compound & space group & system & method & result & measured \\
\hline
In$_3$Ta$_6$C$_4$ & P-6m2 & compare: mixture & LDA against the same mixture relaxed again & formation energy with respect to competing phases (LDA) 5 meV atom⁻¹ & - \\
PbCd$_{15}$Ge$_8$Si$_8$P$_{32}$ & P2 & (10-1)-oriented surface & DFT (r2SCAN) & surface energy σ 0.70 J/m2 & - \\
tetragonal Zn$_3$P$_2$ & - & (101)-oriented surface & the study of adsorption in HSE06 (starting from r2SCAN's structures) & E$_{ads}$ of CO (HSE06) -0.20 eV & - \\
SrIr3GaAl2 & P4/nmm & - & r2SCAN+rVV10 & modulus of rigidity 56 GPa; Young modulus 133 GPa & - \\
Y3AlO6 & R-3 & - & r2SCANh & calculated energy gap 6.16 eV & - \\
AgMgPO4·H2O & Pc & - & derived from HSE06, and from the study of self-trapping (r2SCAN, with the carrier's self-interaction removed), with any spin-orbit correction & calculated E$_g$ (incl. any SOC shift) − STH level depth 1.58 eV & - \\
NbMo3Co4Si4 & Cm & - & DFT (r2SCAN) & average energy of a set of vacancies 2.11 eV & - \\
Ca2Si3O8 & P21/c & (100) surface & DFT (r2SCAN) & surface energy σ 0.84 J/m2 & - \\
PdBa$_2$H$_4$ & P2$_1$/m & - & r2SCAN+rVV10 & volume per atom 17.3 Å^3/atom & - \\
ordered Ba$_{0.5}$Sr$_{0.5}$Sc$_4$Ru$_3$Sb & P4mm & - & DFT (r2SCAN) & volume per atom 21.6 Å^3/atom & - \\
Cr$_2$B$_9$P$_{13}$ & P3m1 & (0001)-oriented surface & DFT (r2SCAN) & surface energy σ 1.56 J/m2 & - \\
alpha′-Ga$_2$S$_3$ & Cc & - & DFT (r2SCAN) & ρ 3.56 g/cc; E$_{hull}$ (compound itself excluded from the hull) -32 meV atom⁻¹; atomization energy per atom 3.70 eV/atom & density 3.65 g/cm³ (298 K), cohesive energy 3.92 eV per atom (heats of formation) \\